Computed values

| crystal | symmetry | system | functional | remark | result |
|---|---|---|---|---|---|
| B2 MgTl | - | - | r2SCAN meta-GGA | - | density of states within about 0.2 eV of the Fermi level 0.341 states/eV per atom; mean Fermi velocity 14.56 10⁵ m/s |
| rhombohedral TiNb₄C₂N₃ | R3̄m | pressure: 7.5 GPa | DFT (PBEsol) | - | density of states within about 0.2 eV of the Fermi level 0.382 states/eV per atom |
| trigonal LiGaSSe | P3m1 | in the unit cell of InGaSSe | PBE+D3(BJ) | - | density of states within about 0.2 eV of the Fermi level 0.256 states/eV per atom |
| hexagonal beryllium tantalum vanadium carbide Be₂TaVC₂ | P6̄m2 | +1.5% biaxial (101̄0) strain at constant perpendicular cell length | r2SCAN meta-GGA | - | density of states within about 0.2 eV of the Fermi level 0.470 states/eV per atom |
| ZnSe | Fm-3m | - | DFT (PBEsol) | - | density of states within about 0.2 eV of the Fermi level 0.282 states/eV per atom; mean Fermi velocity 5.121 10⁵ m/s |
| Ag3In3SnSb | Pm | +1.2% biaxial strain in the (010) plane | DFT (PBE) | doubtful | density of states within about 0.2 eV of the Fermi level 0.371 states/eV per atom |
| orthorhombic SiC | Pmm2 | - | DFT-LDA | - | density of states within about 0.2 eV of the Fermi level 0.171 states/eV per atom |
| MoAs | P63/mmc | - | DFT (PBE) | - | density of states within about 0.2 eV of the Fermi level 0.531 states/eV per atom; mean Fermi velocity 5.047 10⁵ m/s |
| tetragonal strontium titanium niobium oxide Sr₂TiNbO₆ | P4/mmm | - | DFT (PBE) | - | density of states within about 0.2 eV of the Fermi level 0.191 states/eV per atom |
| ZrWSSe3 | P3m1 | on the lattice of MoWSSe3 | DFT-LDA | - | density of states within about 0.2 eV of the Fermi level 0.400 states/eV per atom |
| tetragonal hafnium tantalum niobium nitride HfTaNbN₃ | I4mm | in the unit cell of HfTaNbC₃ | SCAN | - | density of states within about 0.2 eV of the Fermi level 0.346 states/eV per atom |
| orthorhombic RuCoMnNi intermetallic | Pmmm | in the unit cell of RuCoPdNi | r2SCAN meta-GGA | - | density of states within about 0.2 eV of the Fermi level 0.800 states/eV per atom; mean Fermi velocity 3.380 10⁵ m/s; spin polarisation near the Fermi level -44.21 %; largest spin moment on one atom 3.883 μB |